Computed values

* Cu2O (space group Pn-3m), Na on Cu's site next to interstitial H, in its lowest form at each charge: HSE06 hybrid DFT (remark: the supercell may bias an open shell's anisotropy; not checked against measurements) (+1/0) charge transition level above the VBM at +1.5% hydrostatic volume change 0.954 eV, defect level (+1/0) above Ev with -2% biaxial strain in the (001) plane, in the energetically preferred orientation 0.861 eV, defect level (+1/0) above Ev with +2% biaxial strain in the (001) plane, in the energetically preferred orientation 0.876 eV, CTL (+1/0) from the valence band edge at -1% strain, [110] uniaxial loading, most favourable orientation 0.896 eV, CTL (+1/0) from the valence band edge at +1% strain, [110] uniaxial loading, most favourable orientation 0.933 eV
* AlN, S at the N position paired with Zr at the Al position (S(N)–Zr(Al)), ground-state structure at each charge state q: HSE06 hybrid DFT (remark: a charge isn't stable at this strain; not checked against measurements) (0/-1) charge transition level above the VBM at +1.5% hydrostatic volume change 5.521 eV, (0/-1) charge transition level above the VBM at +2% biaxial strain in the (001) plane 5.430 eV